Simulation summary

compound	system	functional	remark	⁹¹Zr Fermi contact term A_iso [MHz]
monoclinic zirconia	F–Cl complex (F_i–Cl_O), charge +1, spin 1/2, on the O site with 3 Zr at a mean 2.09 Å, about C1 symmetry, nucleus: Zr with 7 O at 2.06 to 2.26 Å, 2.26 Å from the atom with the most spin	PBEsol on HSE06 geometries	this charge is never the stable one; the isotropic part is numerically unsure by about 3 MHz; the isotropic part lacks core polarization	6.52